DFT results

A C atom (in a molecule with no bond to the surface; bonded to 3 H and O) of intact adsorbed Hf(MeCp)2Me(OMe) on α-cristobalite SiO2 (101) with silanol number αOH = 4.9 nm⁻² (single silanols) (areal coverage of 0.61 per square nanometer) was studied in PBEsol ΔSCF on r²SCAN+rVV10 geometries (remark: its lab check passed, but had no case like this), where its C 1s core ionization energy (relative to the vacuum level of the surface with no adsorbate, calibrated using one experimental peak) equals 291.51 eV. Within LDA, monoclinic (P21/c) Hf0.5Zr0.5O2 with Ge on 6.25% of the cation sites (clamped to the polar phase's (001) plane at +2% biaxial strain, in its own lowest orientation, one quasi-random Hf15Zr15Ge2O64 cell) (remark: not checked against measurements) is found to have an εr^S (static, mean) of 18.6, a static permittivity normal to the film at fixed strain, with its long axis in the film's plane and its twofold axis in the film's plane of 21.0, a mean electronic dielectric constant of 5.10, a smallest principal component of the clamped static dielectric tensor of 15.8, a second-largest principal static permittivity at constant strain of 18.8 and an ε_max^S (static, largest principal value) of 21.0. Within r²SCAN, an H atom (neighbours Ga at 1.52 Å (which has 4 O); nearest O at 2.35 and 2.52 Å) at an O vacancy holding one H (charge 0; as H on metal; the missing O was bonded to 3 Ga; nearest metals Ga at 1.8 Å, Ga at 1.8 Å, Ga at 2.5 Å, Ga at 3.1 Å and Ga at 3.4 Å) in am-Ga2O3 (remark: a learned potential made the glass; this form is never the stable one in HSE06) is found to have a s-orbital spin population in the atom's PAW sphere of 0.008 electrons. Within HSE06 ΔSCF on r²SCAN+rVV10 geometries, a surface Zr atom (bonded to 6 O and H; 1.3 Å below the adsorbate-free surface's top heavy atom) beside intact adsorbed HfCp(NMe2)3 on clean m-ZrO2(-111) (areal coverage of 0.75 per square nanometer) (remark: its lab check passed, but had no case like this; less sure, as electrons probably drifted into a level that the hole pulls down; less sure for a transition metal in a compound) is found to have a XPS chemical shift of Zr 3d5/2 from the substrate component of 0.25 eV. Within rev-vdW-DF2 on r²SCAN+rVV10 geometries, one CO2 molecule in OSG (SiCOH) with one methyl group per Si atom (modeled as Si22C22O33H66) (bottleneck geometry for a single cell: centre to nearest atom of the empty glass 1.25 Å, shortest guest–glass separation O···H 2.51 Å) (remark: not checked against measurements; the glass is a bond-switching model; the gas only turns or shifts at the saddle; one of the path's saddles is unconfirmed, so the barrier may be too low) is found to have a permeation activation energy EP (maximum along the most favorable pathway through the glass, measured from the free gas) of 0.10 eV and an Ea for diffusion (highest transition state on the easiest route through the glass vs. the most stable site) of 0.37 eV. a single Al adatom on suspended graphene with one C vacancy, biaxially stretched by 4% was studied in rev-vdW-DF2 on r²SCAN+rVV10 geometries (remark: not checked against measurements; leaving the opening costs more), where its through-plane migration barrier across the sheet from the landing site equals 0.09 eV. Within ωB97M-V//ωB97X-D3(BJ), gaseous SiMe(NC4H8) (name: methyl(pyrrolidino)silicon) is found to have a Si 3p weight in the hole orbital created by vertical ionization of 46 %, a Si 3s weight in the hole orbital created by vertical ionization of 28 %, a C 2p weight in the hole orbital created by vertical ionization of 15 %, a H 1s weight in the hole orbital created by vertical ionization of 4 % and an rms radius of the orbital vacated by ionization without geometry relaxation of 1.7 Å. Within r²SCAN + transition-state theory with a kT/h prefactor, a defect-free In–O bond near the amorphous Al2O3/bixbyite In2O3(001) heterointerface (0.6 Å into the bixbyite In2O3 from interface 2, total charge 0, reaction: In-O + H2 → In-H + H-O) (remark: one path at one site in one model; not checked against measurements) is found to have a log10 kf (kf in s⁻¹, ZPE-corrected) at 125 °C of -4.0 and a log10 kf (kf in s⁻¹, ZPE-corrected) at 400 °C of 3.1. H* + BF* → B* + HF* on W(110) was studied in harmonic transition-state theory on r²SCAN+rVV10//rev-vdW-DF2 (remark: the same calculation in rev-vdW-DF2 missed its lab check on barriers; only an estimate, as no saddle converged), where its log10 of the forward rate coefficient in s⁻¹ per surface site at 200 °C, for unit coverages of the reactants equals -14.3, its log10 of the forward rate coefficient in s⁻¹ per surface site at 300 °C, for unit coverages of the reactants equals -9.4, its log10 of the forward rate coefficient in s⁻¹ per surface site at 400 °C, for unit coverages of the reactants equals -5.9 and its 300 °C reverse rate constant per site at unit coverages, log10(k/s⁻¹) equals 8.3. the third transition state in the aqueous cleavage of the Si-O bond of Si(OH)2-O in the ring Si(OH)2O(SiH2O) (a cluster model of strained SiO2) by H3PO4 (3 further explicit waters, etchant at 1 mol/L, associative path; at this point: Si-O breaks and 2 H transfers) was studied in B3LYP-D4/C-PCM, where its d(Si–O) for the bond to the leaving group equals 1.851 Å and its magnitude of the imaginary frequency ν‡ equals 274 cm^-1. Within r²SCAN ΔSCF on r²SCAN+rVV10 geometries, an F atom (bonded to Xe, and to Al of the surface) of intact adsorbed XeF2 on amorphous Al2O3 surface at a coverage of 7.2 F atoms per nm² (areal coverage of 0.90 per square nanometer) (remark: not checked against measurements; one small patch, and a learned potential made the glass; the surface is metastable, as it has a lower form; at best metastable, as a reacted form is lower) is found to have an initial-state F 1s chemical shift referenced to Xe-bonded F in the free XeF2 molecule of 2.17 eV. Within r²SCAN+rVV10, the band of the bend of NH bonded to three Ga (2 modes per cell) at the reacting site after the step H2O(g) → OH* + H* (at two bonded surface atoms (bare Ga and bare N)) on clean GaN(10-10) (1.3 nm² surface cell) (remark: the product may have lower forms) is found to have a minimum harmonic wavenumber among the band's modes of 934 cm^-1, a max. harmonic freq. in the band of 948 cm^-1, a harmonic vibrational frequency for an electric field normal to the surface of 948 cm^-1 and a harmonic frequency for in-plane polarization of 940 cm^-1.